{"compound": "α-TiNBr", "space_group": "Pmmn", "system": "+0.75% biaxial strain in the (001) plane", "method": "HSEsol", "computed band-gap energy [eV]": 1.4}